Crystal & Case & Method & Result \\
\hline
gaseous ClCN⁺ & doublet, cation of: cyanogen chloride & ωB97X-D3(BJ) & Hirshfeld charge on the Cl atom 0.56 e; Hirshfeld charge on the C atom 0.30 e; Hirshfeld charge on the N atom 0.14 e; Hirshfeld spin population on the Cl atom 0.30; Hirshfeld spin population on the C atom 0.14; Hirshfeld spin population on the N atom 0.56 \\
gaseous ClO2 & name: chlorine dioxide & ωB97X-D3(BJ) & Hirshfeld charge on the Cl atom 0.48 e; Hirshfeld charge on each O atom -0.24 e; Hirshfeld spin population on the Cl atom 0.38; Hirshfeld spin population on each O atom 0.31 \\